Computed values

r2SCAN+rVV10 run on FrBrCl3 (P1, no. 1) finished: theoretical minimum vertical gap between the valence and conduction bands = 2.71 eV, theoretical SOC-corrected band gap = 2.56 eV, theoretical direct gap Eg,dir with spin-orbit coupling included = 2.64 eV
DFT (r2SCAN) run on K2ScAlO4 (I-4, no. 82) finished: theoretical minimum vertical gap between the valence and conduction bands = 4.53 eV